Simulation summary

r2SCAN+U+rVV10 predicts that KHgMnBr5 (space group C2/c) has a shortest Mn–Br distance of 2.50 Å, a shortest Hg–Br distance of 2.64 Å and a shortest K–Br distance of 3.25 Å.
r2SCAN predicts that Cr₅VGe₂ (space group P-4m2) has a shortest Cr–Cr distance of 2.27 Å, a shortest V–Cr distance of 2.29 Å and a shortest Cr–Ge distance of 2.55 Å.
r2SCAN predicts that Co₂Zr₂La (space group I4/mmm) has a shortest Co–Co distance of 2.33 Å, a shortest Zr–Co distance of 2.63 Å and a shortest La–Co distance of 3.37 Å.
r2SCAN predicts that BaYP₂O₈ (space group C2/m) has a shortest P–O distance of 1.52 Å, a shortest Y–O distance of 2.23 Å and a shortest Ba–O distance of 2.83 Å.
r2SCAN predicts that iron monostannide (space group Pmma) has a shortest Fe–Fe distance of 2.53 Å and a shortest Fe–Sn distance of 2.63 Å.
r2SCAN+rVV10 gives CdSe (space group Pmmn) a shortest Cd–Se distance of 2.61 Å.
r2SCAN+U predicts that WMn₂Ba₃O₉ (space group P-3m1) has a shortest W–O distance of 1.93 Å, a shortest Mn–O distance of 1.97 Å and a shortest Ba–O distance of 2.81 Å.
r2SCAN+U+rVV10 predicts that CuMn2O6 (space group P-31m) has a shortest Mn–O distance of 1.90 Å and a shortest Cu–O distance of 1.97 Å.